First-principles data

ZrMn6Ge6 [P6/mmm] by r2SCAN -> CIELAB lightness 76, color coordinate a* 4, b* value 1, CIELAB chroma C* 4
Ag₄Cl₅ [P1̄, #2] by r2SCAN+rVV10 -> free-carrier plasma energy without interband screening 1.83 eV, lowest of the three principal unscreened plasma energies 0.79 eV, position of the lowest plasmon resonance 1.54 eV, width of the transparency window above the plasmon 0.00 eV, solar absorptivity of the opaque material 81 %, visible transmittance T_vis at a film thickness of 10 nm 92 %